Formula  Symmetry  System  Theory  Remark  Result
antiparallel bilayer of GaSe-type InTe with its upper layer shifted 5/12 of the cell's long diagonal from AbbA AccA stacking  -  sites lettered from the bottom, anions in capitals, AbbA BaaB is at 1/3  r2SCAN+rVV10  not checked against measurements  energy difference from the AbbA BaaB stacking 11.75 meV per unit cell; spacing of the atomic planes bounding the van der Waals gap 3.492 Å
an N vacancy near the interface of pseudomorphic Al0.5Ga0.5N on GaN(0001)  -  4.2 Å into the GaN from interface 1, the Ga face, (0001), of GaN against Al0.5Ga0.5N, at a site bonded to 4 Ga  HSE06  one site in one model; a metastable level; this method missed its lab check  Et − Ev (+3/+2), GaN 0.52 eV; (+3/+2) charge transition level below the CBM of GaN 2.70 eV; Et − Ev (+3/+2), Al0.5Ga0.5N 0.95 eV; (+3/+2) charge transition level below the CBM of Al0.5Ga0.5N 3.20 eV; Et − Ev (+2/+1), GaN 0.42 eV; (+2/+1) charge transition level below the CBM of GaN 2.79 eV
LaF3(0001)  -  reaction La(CF3COO)2* + F* → La vacancy + LaF(CF3COO)2(g) at a top La atom (originally bonded to 9 F), surface unit cell of 1.33 nm²  rev-vdW-DF2//r2SCAN+rVV10  not checked against measurements  etch product desorption energy 5.45 eV
GaN (0001) face bearing NH3 on one in four first-layer Ga atoms and NH2 on all the others, once Cl has displaced 5.7 NH2/nm²  -  reaction NH2(surface) + 1/2 Cl2(g) → Cl(surface) + 1/2 N2(g) + H2(g), surface unit cell of 1.05 nm²  rev-vdW-DF2//r2SCAN+rVV10  not checked against measurements; the polar slab has an unscreened field  mean energy of reaction for building up this coverage from zero -0.97 eV
Si(CH3)2(NH2)–NHSiH3 + H2O (aqueous Si–N cleavage, SiCN cluster model)  -  neat H₂O, associative path, 3 added explicit H₂O  LC-ωPBE-D3(BJ)/SMD//B3LYP-D4  this method missed its lab check; the change with temperature is unreliable; rough, as its top isn't a saddle; ωB97M-V's Si-N barriers are far below those from measured etch rates  log10 of the per-bond transition state theory rate in s⁻¹ at 80 °C in pure H2O -0.7; log10 of the per-bond transition state theory rate in s⁻¹ at 160 °C in pure H2O 0.1
dissociation of adsorbed HI into adsorbed H and I on Rh(111) with 9.9 preadsorbed CO per nm²  -  1.01 nm² surface supercell  rev-vdW-DF2  this method missed its lab check on clean surfaces' barriers; any barrier to entering the layer is left out  ETS relative to the gas-phase reactant 0.03 eV
TaSi2  P6222  -  RPBE on rescaled r2SCAN geometries  not checked against measurements  bulk ballistic conductance per unit area along [11-2-3] at 300 K 0.372 ×10¹⁵ S/m²
2-atom Bi cluster on Ru(0001) covered by a full monolayer of H in fcc hollow sites  -  lowest-energy 2D structure, lying flat  r2SCAN+rVV10  -  shortest intracluster Bi–Bi distance 3.16 Å; shortest distance to a surface Ru atom 2.70 Å; net Bader charge of the cluster 0.67 e; net Hirshfeld spin moment of the cluster 0.0 μ_B; metal–support adhesion energy of the whole cluster, with the free cluster held in its adsorbed shape (positive if bound) 4.21 eV
surface reaction CH2CCH2* → CH2CCH* + H* over η2-CuAl(001) (Al/Cu termination, b < c < a setting)  -  -  optB88-vdW//rev-vdW-DF2  not checked against measurements  reaction energy for separately adsorbed reactants and products 0.79 eV
w-AlN  -  Mg(Al)-Zr(Al) complex, charge -1, spin 1/2, about Cs symmetry, nucleus: Mg with 4 N at 2.00 to 2.07 Å, part of the defect, 2.94 Å from the atom with the most spin  PBEsol on HSE06 geometries  the isotropic part lacks core polarization  ²⁵Mg Fermi contact term a_iso -0.02 MHz; anisotropic ²⁵Mg hyperfine coupling constant b (A∥ = a + 2b) 0.19 MHz
pristine (001) surface of β-Mo2N  -  ordered monolayer of the thiol C4H10S (R-SH → RS* + ½ H2, R = butyl), 1-molecule cell, 5.54 molecules/nm²  rev-vdW-DF2  r2SCAN+rVV10's magnetism here may be an artefact  number of gauche torsions along the tails, Ng 0 per cell; mean molecule–substrate bond count 3 per molecule; mean bonding distance between sulfur in the molecule and molybdenum in the surface 2.62 Å
β-Ga2O3  -  Ca(Ga)-Li(Ga) complex, charge 0, spin 1/2, on the Ga site with 4 O at a mean 1.84 Å and the Ga site with 6 O at a mean 2.00 Å, about C1 symmetry, nucleus: Ga with 4 O at 1.79 to 2.00 Å, 2.77 Å from the atom with the most spin  PBEsol on HSE06 geometries  -  ⁶⁹Ga nuclear quadrupole coupling eQV_zz/h 55.1 MHz; spin-up minus spin-down electron count in the atom's Voronoi cell -0.001 electrons
polar orthorhombic (Pca21) HfO2 with Al on 12.5% of the cation sites and compensating vacancies on 3.12% of the O sites  -  in-plane lattice fixed to the polar phase's (111) plane at -2% biaxial strain, most stable orientation of this phase, one Hf28Al4O62 special quasirandom structure  r2SCAN+rVV10  -  average AIM (Bader) charge of Al 2.59 e; average AIM (Bader) charge of Hf 2.72 e; average AIM (Bader) charge of O -1.39 e
(11-20) facet of α-AlF3  -  ligand transfer F* + BCl3 → Cl* + BFCl2, which hands Cl to a top Al atom (originally bonded to 5 F), surface unit cell of 1.39 nm²  ωB97M-V//r2SCAN+rVV10  not checked against measurements  reactant adsorption energy before reaction (negative means binding) -1.29 eV; overall reaction energy, separated reactants to separated products -0.37 eV; ΔE_rxn (separated reactants → adsorbed products, before desorption) -1.06 eV; energy to desorb the gaseous product 0.69 eV
second transition state in the aqueous oxidation of the Ge-Si bond of GeH2(OH)-SiH3 (a cluster model of SiGe) by peracetic acid with HF  -  3 further explicit waters, etchant at 1 mol/L, its parts already together, multistep oxidation; at this point: Ge-O forms, Ge-Si breaks, O-O breaks and 3 H transfers  B3LYP-D4/C-PCM  -  d(Ge–Si) for the bond to the leaving group 2.483 Å; imaginary-mode frequency νi (magnitude) 485 1/cm; interatomic distance r(Ge-O) for the developing bond 2.659 Å; angle between the forming bond and the leaving-group bond 41 deg
amorphous In-Zn oxide (In:Zn = 1:2)  -  Zn atom (with a share of the trapped electrons; neighbours O at 1.92 and 1.94 Å; nearest metal In at 2.69 Å; 1.75 Å from the defect) at an O vacancy (charge 0; the missing O was bonded to 1 In and 3 Zn; nearest metals Zn at 1.7 Å, In at 2.4 Å, Zn at 2.4 Å, Zn at 2.7 Å and Zn at 3.0 Å)  HSE06 on r2SCAN geometries  such values missed their lab check; a learned potential made the glass  ⁶⁷Zn NMR quadrupolar coupling parameter C_Q 44.8 MHz; asymmetry parameter η of the electric field gradient tensor 0.13
Cu  Fm-3m  unsupported 1.14-nm-thick nanosheet with (110) faces, made, slab of 9 atomic layers, ordered N adlayer (5.5 atoms/nm²) on the top surface, 300 K, transport along [001]  RPBE on rescaled r2SCAN geometries  not checked against measurements  ballistic conductance divided by width (Gb/W) 8.37 G₀/nm; area-normalized ballistic conductance 0.555 ×10¹⁵ S/m²; ballistic G/A as a fraction of the bulk value 0.528; bulk-normalized conductivity (CRTA, same τ as bulk) 0.305; G_bal/G_bal,clean along the same crystal direction 0.621
Si-on-Ga substitutional defect near the amorphous SiO2/amorphous InGaZnO4 heterointerface  -  interface 2, depth 3.7 Å into a-InGaZnO4, 5 oxygen neighbors  r2SCAN  one site in one model; shallow levels aren't counted  stable charge state q for any EF in the a-InGaZnO4 gap 1 e
hydroxyl-covered wurtzite-type ZnO(0001) bearing 5.6 bridge-bonded OH groups per square nanometer  -  surface Zn atom (bonded to 3 O, and to Br of the adsorbate; 1.1 Å below the adsorbate-free surface's top heavy atom; one of 2 alike) beside the adsorbed product of the step O-H* + SnBr4 → O-SnBr3* + HBr, at a coverage of 0.92/nm²  r2SCAN on r2SCAN+rVV10 geometries  the slab has an unscreened polarization field; the product may have lower forms  Bader effective charge of zinc in the ground state 1.28 e; q_Bader(Zn) with the core hole (hole charge included) 1.84 e
Hf-N cleavage by aqueous HF2⁻ etchant on surface-oxidized Hf nitride (surface cluster model HfF3-NHHf(OH)3)  -  3 additional explicit waters, etchant concentration 1 mol/L, via initial coordination of the entering group to the metal  LC-ωPBE-D3(BJ)/SMD//B3LYP-D4  this method missed its lab check; the change with temperature is unreliable; the metal has fewer neighbors than in many solids, so may react far more easily than its film; the metal may hold too few waters; ωB97M-V's barriers on metals are below measured ones; forms with a further bridge, which can be much lower, were left out  base-10 logarithm of the per-bond Eyring rate in s⁻¹ at 80 °C and an etchant concentration of 1 mol L⁻¹ 2.2
V_O + H near the interface of m-HfO2(001) on amorphous SiO2  -  distance to interface 1 = 1.5 Å, in m-HfO2  TASK  one site in one model; a metastable level in HSE06; the same calculation in HSE06 missed its lab check  (+1/0) charge transition level above the VBM of monoclinic HfO2 4.18 eV
oxygen-vacancy–sulfur complex near the interface of an amorphous HfO2 film on amorphous In2O3  -  distance from interface 1 into the amorphous In2O3: 0.6 Å  HISS  one site in one model; shallow levels aren't counted; the passivant doesn't stay bonded at the defect; includes a wider rearrangement of the stack; a more oxidized form may be more stable  preferred charge state for a Fermi level at the valence band top of amorphous In2O3 6 e
a shorted capacitor of polar (Pca21) Hf0.5Zr0.5O2 (111) between Pt(111) electrodes  -  6 cation planes thick, ordered alloy, fcc Pt strained to fit the film, abrupt single-domain model, polarization counted from cubic fluorite, with 1/2 N added for each outermost cation at its top interface, polarized toward the top interface  r2SCAN+rVV10  not checked against measurements; an electrode reconstructed; an electrode reconstructed in the reference capacitor  top-interface n-type SBH change from its stoichiometric value -0.31 eV
SiH on the Si-terminated (110) surface of Mo3Si precovered with 5.9 O/nm²  -  1.35 nm² surface supercell  RPBE//rev-vdW-DF2  the same calculation in rev-vdW-DF2 missed its lab check on clean surfaces; an adsorbed state may be short-lived  E_ads − E_ads(clean surface), positive if weaker 0.21 eV
short-circuited VN(111)/Zn0.67Mg0.33O(0001)/VN(111) capacitor with a wurtzite film and V-terminated electrodes  -  8-cation-layer film, minority cations ordered in zigzag chains, rocksalt VN electrodes strained to the film lattice, monodomain  HSE06 band edges on the r2SCAN+rVV10 line-up  this method missed its lab check; an electrode reconstructed; an interface reacted; carriers spilled into the film in r2SCAN+rVV10, so barriers and fields reflect a pinned band edge, not the interface  electron injection barrier at the electrode from which the polarization points away -0.86 eV; conduction-band offset from the electrode Fermi level (P toward the interface) 0.94 eV; hole SBH at the interface on the tail side of the polarization vector 4.28 eV; p-type Schottky barrier with polarisation pointing towards the interface 2.48 eV
non-crystalline In–Ga–Zn oxide with [In]:[Ga]:[Zn] = 3:2:1  -  O atom (bonded to 2 In and 1 Ga; to 2 In and 2 Ga without the defect; 1.74 Å from the defect) at an O vacancy (charge +2; the missing O was bonded to 2 In, 1 Ga and 1 Zn; nearest metals In at 2.3 Å, In at 2.3 Å, Ga at 2.3 Å, Zn at 2.4 Å and Ga at 3.6 Å)  r2SCAN  such values missed their lab check; a learned potential made the glass; includes a lasting rearrangement of the glass  oxygen-17 quadrupolar coupling C_Q 4.88 MHz; asymmetry parameter η of the electric field gradient tensor 0.18
gaseous SnMe2(vinyl)  -  name: dimethyl(vinyl)tin  binary-encounter-Bethe (BEB) theory on G0W0 levels//ωB97X-D3(BJ)  not checked against measurements  electron-impact total ionization cross section (TICS) at 8 eV 0.107 Å²; electron-impact total ionization cross section (TICS) at 10 eV 0.497 Å²; electron-impact total ionization cross section (TICS) at 12 eV 1.59 Å²; electron-impact total ionization cross section (TICS) at 15 eV 3.54 Å²; electron-impact total ionization cross section (TICS) at 20 eV 7.49 Å²; electron-impact total ionization cross section (TICS) at 30 eV 12.7 Å²
zinc-blende AlAs  -  C(As)-Si(Al) complex, C3v-symmetric defect, net charge 0  RPBE at r2SCAN's lattice  further local modes may be missing  d(C–Si) at the defect (64-atom host supercell, 1 k-point) 1.917 Å
a-SiC:H with 42 at.% H (modeled as Si40C44H60)  -  reaction Si-Si + HBr → Si-Br + H-Si of one molecule with one Si-Si bond, one typical scissile bond of 2.31 Å, first coordination shell of the attacked Si: 1 H, 2 C, 1 Si, of the leaving Si: 2 C, 2 Si at 103°, 113° and 114° from the bond  r2SCAN on r2SCAN+rVV10 geometries  the same calculation in r2SCAN+rVV10 missed its lab check on reaction energies; the glass is a bond-switching model  net reaction energy E_rxn (reference: molecule in vacuum and empty glass matrix, negative values favorable) 1.14 eV
Nb2N  P-31m  Zr(Nb) defect, chemical potentials bounded by the elemental phases or spontaneous vacancy formation, competing compounds not considered  optB86b-vdW on r2SCAN geometries  not checked against measurements  heat of solution of bulk zirconium at the Nb-rich limit -0.55 eV; heat of solution of bulk zirconium at the N-rich limit -2.13 eV
the gas-phase ligand exchange SnH2(CH3)2 + BH3 → SnH3(CH3) + BH2CH3  -  -  ωB97M-V//ωB97X-D3(BJ)  not checked against measurements  molar reaction enthalpy ΔrH at T = 298 K -34.1 kJ mol⁻¹; ΔrG(100 °C, 1 bar) -39.3 kJ mol⁻¹; ΔrG(200 °C, 1 bar) -40.9 kJ mol⁻¹; ΔrG(300 °C, 1 bar) -42.5 kJ mol⁻¹; ΔrG(400 °C, 1 bar) -44.2 kJ mol⁻¹
fluorinated monoclinic HfO2(001), with 7.6 bridging F per nm²  -  C atom (bonded to 2 H and C) of intact adsorbed C2H4, coverage 0.95 per nm²  r2SCAN ΔSCF on r2SCAN+rVV10 geometries  its lab check passed, but had no case like this; one of several forms of this termination; the surface is metastable, as it has a lower form  BE(C 1s) relative to E_vac of the surface prior to adsorption (single-line experimental calibration) 290.71 eV